Computed values

Compound & Symmetry & Case & Theory & Remark & Result \\
\hline
Ni2W3Ta & #42 & - & HISS & - & near-Fermi-level density of states (DOS, window half-width ≈ 0.2 eV) 0.519 states/eV per atom \\
AlInN2 & #26 & - & r2SCAN-L & - & V/N 12.8 Å^3/atom \\
InSc2YN4 & #139 & +2% uniaxial strain along [110] & rSCAN & - & calculated Eg (direct) 1.006 eV \\
PdNa2S2 & #71 & - & DFT (r2SCAN) & - & frequency of the lowest Γ-point optical mode (negative values denote imaginary frequencies) 103.5 cm^-1; average electronic part of the relative permittivity 6.224; mean long-wavelength refractive index 2.495 \\
SrCa3S4 & P4/mmm & +1.5% uniaxial strain along [110], other dimensions held & hybrid DFT (HSE06) & without LO-TO splitting & highest Γ-point phonon frequency 291 cm^-1 \\
Ba6Se3TeS2 & C2/m & -1% biaxial strain in the (001) plane & PBEsol+D3(BJ) & - & calculated energy gap 1.69 eV \\
double perovskite NbScBa2O6 & #225 & - & DFT (r2SCAN) & - & frequency of the lowest Γ-point optical mode (negative values denote imaginary frequencies) 104.0 cm^-1; lattice thermal conductivity at 300 K, averaged over x, y and z 6.925 W/m-K; κl,avg (300 K, no isotope scattering) 6.944 W/m-K \\
AuNi5 & #123 & - & DFT (r2SCAN) & - & near-Fermi-level density of states (DOS, window half-width ≈ 0.2 eV) 1.210 states/eV per atom; electron spin polarization in an energy window around EF -73.78 %; highest spin magnetic moment among all atomic sites 0.800 μ_B \\
PtCuPd4Fe2 & #65 & at 16 GPa & AM05 & - & near-Fermi-level density of states (DOS, window half-width ≈ 0.2 eV) 0.697 states/eV per atom; electron spin polarization in an energy window around EF -36.12 %; highest spin magnetic moment among all atomic sites 3.116 μ_B \\
Mg6ZnAl & Amm2 & - & PET-OMAD-S (machine-learned potential) & - & V/N 20.2 Å^3/atom \\
Mg2Si3GeO10 & #2 & - & DFT-PBEsol & - & static dielectric constant 8.9 \\
Zn4SeSPo2 & I-4 & +3% uniaxial strain along [110] & DFT (r2SCAN) & without LO-TO splitting & highest Γ-point phonon frequency 274 cm^-1 \\
ThNa2P2 & #164 & - & DFT-PBEsol & doubtful & harmonic average of the effective mass of holes over crystal directions 1.105 m_0 \\
LiAuTe & P63mc & - & PBEsol+D3(BJ) & - & V/N 20.9 Å^3/atom \\
Ga2Ag2CaSr & #164 & - & DFT-PBEsol & - & V/N 23.1 Å^3/atom \\
TiZr2HfN4 & #25 & - & MS2 & - & heat of formation -1.78 eV/atom \\